Computed values

According to DFT-r2SCAN, an O atom (bonded to 2 Ga; to 1 In and 2 Ga without the defect; 3.09 Å from the defect) at an O vacancy holding one H (charge +1; as H on metal; the missing O was bonded to 1 In and 2 Ga; nearest metals Ga at 1.6 Å, In at 2.3 Å, Ga at 2.7 Å, Ga at 2.9 Å and Ga at 3.2 Å) in amorphous indium-gallium oxide (1:5 In:Ga) (remark: such values missed their lab check; a learned potential made the glass; includes a lasting rearrangement of the glass) has a ¹⁷O C_Q of 5.15 MHz and an asymmetry parameter of the nuclear quadrupole interaction of 0.64. According to ωB97X-D3(BJ), the oxidative addition reaction Ir(acac)(g) + SiH$_{2}$Cl$_{2}$(g) → Ir(SiH$_{2}$Cl)(acac)Cl(g) (acac: acetylacetonate) (remark: a species has a lower, rearranged form; an atom bridges the metal and another atom in the product) has a zero-point energy correction to the reaction enthalpy of 2.3 kJ mol⁻¹. At the DD-r2SCAN + one-dimensional multiphonon theory with HSE06 coupling level, an Os substitutional on Zn in zincite (zinc oxide) (net spin 2 μB at charge +2 and 3 μB at charge +1, in a metastable form at charge +2) (remark: a lower electronic state was found; the spin is unsure; from an extrapolated curve; other routes probably dominate; near or past the s-wave limit, so it only shows fast capture; such values missed their lab check badly, and real capture can be far faster) shows a direct NMP electron capture cross section, 300 K, charge state +2 of 7.8e-13 cm². According to r2SCAN on HSE06 geometries, F on C's site next to vanadium (V, which isn't a vacancy) on Si's site in 4H-SiC (P63mc) (4H polytype, charge 0, spin 1, on the hexagonal site of Si and the quasi-cubic site of C, about Cs symmetry, nucleus: C with 3 Si at 1.85 to 1.87 Å and 1 V at 2.01 Å, 2.01 Å from the atom with the most spin, mean of 2 alike) has a Voronoi spin population of the atom of -0.012 electrons. At the HSE06 + one-dimensional multiphonon theory level, an As substitutional on Al in alpha-alumina (R-3c) (net spin 1 μB at charge +1 and 0 μB at charge 0) (remark: one charge is never the lowest (negative U); other routes probably dominate; such values missed their lab check badly, and real capture can be far faster) shows a direct NMP electron capture cross section, 300 K, charge state +1 of 3.1e-22 cm², a direct NMP electron capture cross section, 150 K, charge state +1 of 1.7e-22 cm², a direct NMP electron capture cross section, 450 K, charge state +1 of 1.8e-21 cm², a C$_{n}$ (300 K, direct multiphonon capture, defect charge q = +1 before capture) of 5.9e-15 cm³/s and an E$_{a}$ of the electron capture cross section around 300 K, defect initially in charge state +1 of 0.07 eV. According to r2SCAN+rVV10, the reaction Ge-Se + NH3 → Ge-NH2 + H-Se of one molecule with one Ge-Se bond in GeSe in non-crystalline form (at one 2.4 Å bond picked as typical, with the attacked Ge bonded to 4 Se, and the leaving Se to 2 Ge at an angle of 98° to the bond) (remark: barely checked against measurements; a learned potential made the glass; other bonds change too; probably about 0.2 eV too low, to judge by coupled cluster on molecules; includes the molecule's move from another atom, where it may react more easily; a higher saddle may lie on the way) has a ΔE‡ relative to the molecule's lowest minimum beside the bond of 1.44 eV. According to CCSD(T)//ωB97X-D3(BJ), the gas-phase dissociative ionization e⁻ + Sc(OH)(OEt)2 → Sc(OH)(OEt) + OEt⁺ (rearranged) + 2 e⁻ (remark: not checked against measurements) has a 0 K thermochemical threshold energy of 11.37 eV. According to DFT-r2SCAN, a Zn atom (bonded to 4 O; to 5 O without the defect; 2.19 Å from the defect) at an O vacancy holding one H (charge -1; as H on metal; the missing O was bonded to 3 In and 1 Zn; nearest metals In at 1.8 Å, In at 2.1 Å, Zn at 2.2 Å, In at 2.3 Å and Ga at 3.2 Å) in amorphous indium gallium zinc oxide with an atomic ratio of In:Ga:Zn = 2:1:1 (remark: such values missed their lab check; a learned potential made the glass; it may ionize in a larger cell; metals trap two of the electrons, and in HSE06 such forms are almost never as stable as charge +1) has a ⁶⁷Zn NMR quadrupolar coupling parameter C_Q of 43.6 MHz and an asymmetry parameter of the nuclear quadrupole interaction of 0.13.